OFR2 predicts that Ag2Al2SSe3 [C2] has a cell volume per atom of 23 Å³ per atom.
HISS gives Nb2Mn [I4/mcm] a cell volume per atom of 17 Å³ per atom.
r2SCAN meta-GGA gives Co3PdSi4 [R3] a cell volume per atom of 11 Å³ per atom.
DFT (PBEsol) predicts that Cd3Zn3O2Te4 [Cm] has a cell volume per atom of 25 Å³ per atom.
HSE06 hybrid DFT predicts that ordered CuGaSe1.5S0.5 [C2] (at 4 GPa) has a cell volume per atom of 20 Å³ per atom.
PET-OMAD-S (machine-learned potential) predicts that CsRbAgSb [Ama2] (+3% biaxial strain in the (001) plane) has a cell volume per atom of 40 Å³ per atom.
DFT-LDA gives AsFCl2 [Cm] (at 1.5 GPa) a cell volume per atom of 20 Å³ per atom.
r²SCAN+SOC predicts that Cu2TlAlSe2S2 [P1] has a cell volume per atom of 22 Å³ per atom.
DFT (PBEsol) gives Pd4AuIn [C2/m] a cell volume per atom of 16 Å³ per atom.
HSE06 hybrid DFT gives La2Ir3Ge [R-3m] a cell volume per atom of 19 Å³ per atom.
EAM (force field) gives MgZr2Ti [P4/mmm] a cell volume per atom of 21 Å³ per atom.
DFT (PBEsol) gives Ca4N2Se [Cmcm] a cell volume per atom of 19 Å³ per atom.